Calculated properties

| compound | case | functional | remark | infrared intensity (per cell, field normal to the surface) [km/mol] |
|---|---|---|---|---|
| α-cristobalite SiO2(101) slab bearing 4.9 single silanols (≡Si-OH) per square nanometer of surface | band of the O-H stretch of hydrogen-bonded OH bonded to Hf and Si (one mode per cell) at the reacting site before the step O-HfCl3* + H → O-HfCl2* + HCl (earlier: HfCl4 binds at O-H and loses Cl as HCl), 1.6 nm² per periodic cell | r2SCAN+rVV10 | not checked against measurements | 0.2 |